Simulation summary

Compound; Functional; Remark; Result
Ni on N's site in free-standing monolayer h-BN; DFT-HSE06; "a hybrid suits the metal reservoir poorly; not checked against measurements"; formation energy when neutral (from fcc Ni and N2 gas) 7.65 eV
Te-substitutional Ti in freestanding ML 2H-MoTe2; rev-vdW-DF2; "a lower bound, as the guest's own compounds aren't counted; not checked against measurements"; "formation energy when neutral (Mo-rich, with Ti from hcp Ti) 1.71 eV; formation energy when neutral (Te-rich, with Ti from hcp Ti) 1.98 eV"
Ti-doped 2H-WSe2 monolayer (free-standing) with Ti replacing W and a neighbouring adsorbed H atom; rev-vdW-DF2; "the same atoms are lower as another defect; not checked against measurements"; formation energy when neutral (from hcp Ti, H2 gas and bcc W) -0.17 eV
Au on S's site in free-standing monolayer 1T-SnS2; r2SCAN+rVV10; "depends on the cell's size; not checked against measurements"; formation energy when neutral (from fcc Au and α-S) 2.51 eV
Mo-substitutional Cr in freestanding ML 2H-MoS2; rev-vdW-DF2; not checked against measurements; formation energy when neutral (from bcc Cr and bcc Mo) 0.77 eV
Mo-doped 2H-WS2 monolayer (free-standing) with Mo replacing W and a neighbouring adsorbed H atom; rev-vdW-DF2; not checked against measurements; formation energy when neutral (from bcc Mo, H2 gas and bcc W) 1.50 eV
single In atom adsorbed on a suspended 2H-MoSe2 monolayer; r2SCAN+rVV10; not checked against measurements; formation energy when neutral (from solid In) 1.37 eV
substitutional Ta on the Zr site in freestanding 1T-ZrS2 monolayer; r2SCAN+rVV10; "a lower bound, as the guest's own compounds aren't counted; not checked against measurements"; "formation energy when neutral (Zr-rich, with Ta from bcc Ta) 2.32 eV; formation energy when neutral (S-rich, with Ta from bcc Ta) -2.87 eV"
Mg-for-In substitution in a freestanding monolayer of InSe; rev-vdW-DF2; not checked against measurements; formation energy when neutral (from hcp Mg and solid In) -0.15 eV
adsorbed Sb adatom on a free-standing pentagonal PdSe2 sheet one layer thick; rev-vdW-DF2; not checked against measurements; formation energy when neutral (from solid Sb) 0.84 eV
Ta on W's site in free-standing monolayer 2H-WTe2; DFT-HSE06; not checked against measurements; formation energy when neutral (from bcc Ta and bcc W) -0.85 eV